When AlH(CH3) adsorbed on Al-terminated θ-CuAl2(001) precovered with 2.2 hfac per nm² (1.83 nm² cell, hfac: hexafluoroacetylacetonate) is calculated with rev-vdW-DF2 (remark: this method missed its lab check on clean surfaces; the layer rearranges into a lower form than its reference; the search may have missed a lower arrangement of the layer; the clean surface's cell may differ in width), the adsorption energy penalty vs. the clean surface (positive = weaker binding) is -0.20 eV.
We ran rev-vdW-DF2 on cyclo[CCHCHCHCH](ads) on HfSi(210) (Si-terminated, axis convention b < c < a) and found that its shortest interfacial C–Si bond, adsorbate C to surface Si is 1.88 Å, its shortest interfacial C–Hf bond, adsorbate C to surface Hf is 2.38 Å, its length of the longest C-C bond within the adsorbed species is 1.44 Å and its maximum C–H bond distance in the adsorbate is 1.10 Å.
We ran r2SCAN + SOC on the Sr-Tl compound Sr$_{3}$Tl$_{5}$ in Cmcm (r²SCAN geometry, b < a < c setting) and found that its Sharvin conductance per unit area through the (111) plane is 0.181 ×10¹⁵ S/m².
When the reaction Si-N + NH3 → Si-NH2 + H-N of one molecule with one Si-N bond in amorphous SiOCN with 11% H (modelled as Si40O40N18C10H14) (at one 1.75 Å bond picked for a low transition state and for a low product, with the attacked Si bonded to 2 O and 2 N, and the leaving N to 3 Si at angles of 125° and 126° to the bond) is calculated with r2SCAN+rVV10 (remark: not checked against measurements; the glass is a bond-switching model), the energy of the pre-reaction complex relative to the gas-phase molecule and the bare glass is -0.66 eV.